Simulation summary

compound  theory  work per unit area to separate the interface into two free surfaces [J m⁻²]  shortest interfacial contact distance [Å]  interface dipole Δ [eV]
CaCN<sub>2</sub> (11-20) [R-3m] on an InP (110) [F-43m] substrate  r²SCAN+rVV10  0.82  2.34  -1.58